Calculated properties

At the PBEsol level, the band of the O-H stretch of OH bonded to Ga and Si (one mode per cell) at the reacting site after the step Ga-O-H* + HfCl4 → Ga-O-HfCl3* + HCl (earlier: GaMe3 binds at O-H and loses Me as CH4, then H2O replaces the grafted group's Me with OH, releasing CH4 (twice)) on hydroxylated α-cristobalite SiO<sub>2</sub>(101) (single silanols, 4.9 OH/nm²) (supercell cross-section 1.6 nm²) (remark: not checked against measurements; another conformer than in r2SCAN+rVV10; the product may have lower forms) shows an IR intensity per cell with the field normal to the surface of 31 km/mol.